Ag8 Ge4 Hg3 O16 W1(0 0 1) surface (P1)
functional: r2SCAN meta-GGA
remark: perhaps lowered by a distortion
surface formation energy: 0.2 J m⁻²

Pb7HfSn8Te16 (C2/m), (13-1) surface
functional: r²SCAN+rVV10
surface formation energy: 0.4 J m⁻²

Co2VAl (Fm-3m), (211) surface
functional: r2SCAN meta-GGA
surface formation energy: 3.0 J m⁻²

Ag1 As1 Se1(1 0 0) surface (Pnma)
functional: r2SCAN meta-GGA
surface formation energy: 0.2 J m⁻²

Ga3 Ru1(1 1 1) surface (P4$_2$/mnm)
functional: r²SCAN+rVV10
surface formation energy: 1.6 J m⁻²

Ag24 N1 S32 Sb7(1 1 -1) surface (Cm)
functional: r2SCAN meta-GGA
surface formation energy: 0.2 J m⁻²

B6 Ta5(0 1 0) surface (Cmmm)
functional: r2SCAN meta-GGA
surface formation energy: 3.9 J m⁻²

Bi24PdTe23Se24 (P1), (01-1) surface
functional: r²SCAN+rVV10
remark: may be polar
surface formation energy: 0.3 J m⁻²